Computed values

transfer of the cyclo-CCHCHCHCH ligand from the Ir adatom of Ir(cyclo-CCHCHCHCH)* to the Ir(211) surface was studied in harmonic transition-state theory on RPBE//rev-vdW-DF2, where its 200 °C forward rate constant, log10(k/s⁻¹) equals -0.8, its 300 °C forward rate constant, log10(k/s⁻¹) equals 1.7, its 400 °C forward rate constant, log10(k/s⁻¹) equals 3.4 and its base-10 logarithm of the per-site reverse rate constant in s⁻¹ at 300 °C and unit coverages equals 6.2.